| compound | case | functional | remark | stable charge with the Fermi level at the VBM of monoclinic HfO2 [e] | stable charge with the Fermi level at the CBM of monoclinic HfO2 [e] |
|---|---|---|---|---|---|
| V_O + N near the interface of m-HfO₂(001) on amorphous SiO₂ | 0.6 Å deep in a-SiO₂, measured from interface 1 | TASK | one site in one model; shallow levels aren't counted; the defect moves or rebonds away from this site; includes a wider rearrangement of the stack; a more oxidized form may be more stable; its depth differs with its charge | 3 | -1 |